First-principles data

compound	space group	functional	absorption cross section per unit volume of a small sphere in water from 400 to 700 nm [μm²/μm³]	absorption cross section per unit volume of a small sphere in water from 700 to 1350 nm [μm²/μm³]
Ni3Pd3Sn2	Pmmm	r²SCAN	16	2.8
Er2Au	Pnma, No. 62	r²SCAN	20	5.8